Computed values

Q: What does r²SCAN+rVV10 give for a cluster of 2 Co atoms on adsorbate-free Si(100) in the p(2×2) buckled-dimer reconstruction (remark: this method missed its lab check; reactions weren't searched for, so a lower one may exist)?
A: The energy difference E(surface bonds broken) − E(lowest intact form) is 0.02 eV.

Q: What does r²SCAN+rVV10 give for an Ti cluster (n = 5) deposited on α-cristobalite SiO2(101) with 4.9 Q³ (single) silanols per nm² (remark: this method missed its lab check; reactions weren't searched for, so a lower one may exist)?
A: The energy difference E(surface bonds broken) − E(lowest intact form) is -5.56 eV.

Task: estimate the GGA-PBEsol result for Pt_3/W2N(001), tetragonal β-Mo2N prototype, unterminated (remark: the surface is metastable, as it has a lower form; the same calculation in r2SCAN+rVV10 missed its lab check; reactions weren't searched for, so a lower one may exist).
Answer: energy difference E(surface bonds broken) − E(lowest intact form) -1.02 eV

Q: What does GGA-PBEsol give for a 4-atom tungsten cluster on the bare (001) face of β-Mo2N (remark: the same calculation in r2SCAN+rVV10 missed its lab check; reactions weren't searched for, so a lower one may exist)?
A: The energy difference E(surface bonds broken) − E(lowest intact form) is -0.61 eV.

Q: What does GGA-PBEsol give for a Ru cluster with 6 atoms on θ-TaN(0001), the next N sites being fully occupied by NH (remark: an idealized termination; the same calculation in r2SCAN+rVV10 missed its lab check; reactions weren't searched for, so a lower one may exist)?
A: The energy difference E(surface bonds broken) − E(lowest intact form) is -1.71 eV.

Q: What does r²SCAN+rVV10 give for a 5-atom Ir cluster on TiN(111), with a full layer of O in the places of the next N, and H on one O in three (remark: an idealized termination; this method missed its lab check; reactions weren't searched for, so a lower one may exist)?
A: The energy difference E(surface bonds broken) − E(lowest intact form) is -2.33 eV.

Task: estimate the r²SCAN+rVV10 result for W6/Al(111) (remark: this method missed its lab check; reactions weren't searched for, so a lower one may exist).
Answer: energy difference E(surface bonds broken) − E(lowest intact form) -5.25 eV